First-principles data

Formula; Symmetry; System; Method; Electron affinity (EA) [eV]
orthorhombic MgZn₂S₂Se; Imm2; (010) surface, 11.8 Å film; DFT-HSE06; 3.4
orthorhombic BaMg₂S₃; Immm; (010) surface, 10.3 Å film; DFT-PBEsol; 3.0